Simulation summary

We ran HSE on AuCd2GaS4 (I-42m) (on the lattice of AgCd2GaS4) and found that its electron effective mass is 0.15 m_0.